Simulation summary

4H-SiC [P63mc], Be on C's site, 4H polytype, quasi-cubic (k) C site, charge +4, Be relaxed off the site, like an interstitial beside a vacancy, no free-carrier scattering, 1e20 defects/cm³
functional: HSE06 (partly with r2SCAN force constants) + T-matrix and Boltzmann transport
remark: the same calculation in r2SCAN missed its lab check on dopants that give free carriers; from a small supercell, whose images affect the defect strongly
mean phonon-defect scattering rate from the mass change alone (2 THz): 0.00079 ns⁻¹
mean phonon-defect scattering rate from the mass change alone (3 THz): 0.0040 ns⁻¹
mean phonon-defect scattering rate from the mass change alone (4 THz): 0.013 ns⁻¹
mean phonon-defect scattering rate from the mass change alone (6 THz): 0.071 ns⁻¹
mean phonon-defect scattering rate from the mass change alone (8 THz): 0.28 ns⁻¹
mean phonon-defect scattering rate from the mass change alone (12 THz): 0.51 ns⁻¹

beta-gallium(III) oxide [C2/m], point defect Y_Ga, octahedral Ga site, neutral, 1e20 defects/cm³
functional: HSE06 (partly with r2SCAN force constants) + T-matrix and Boltzmann transport
remark: the same calculation in r2SCAN missed its lab check; the longest shear waves are probably too slow
mean phonon-defect scattering rate from the mass change alone (1 THz): 0.0062 ns⁻¹